- low-cristobalite SiO2(101) with surface Si–CH3 species at an areal density of 4.9 nm⁻², O atom (in O4Ru; bonded to Ru, and to C of the surface) of reacted RuO4 (turned into CH3O4Ru (with CH3 from the slab, on Si)), coverage 0.61 per nm²: r2SCAN ΔSCF on r2SCAN+rVV10 geometries (remark: its lab check passed, but had no case like this; other products may be lower) O 1s XPS shift due to initial-state effects, measured from the substrate's own peak 1.86 eV